DFT-r2SCAN run on alpha-PuSi2 (remark: not the ground state; doubtful: the cell isn't fully relaxed) finished: net magnetic moment μ = 1.83 Bohr magnetons per atom
DFT-PBEsol run on CrCu2Pd (space group Fm-3m) (remark: not the ground state) finished: net magnetic moment μ = 0.99 Bohr magnetons per atom
DFT-PBEsol run on TiFe2B4 (space group Immm), on the lattice of TiIr2B4 finished: net magnetic moment μ = 0.44 Bohr magnetons per atom
SCAN run on TaCoPtAl (space group F-43m) finished: net magnetic moment μ = 0.47 Bohr magnetons per atom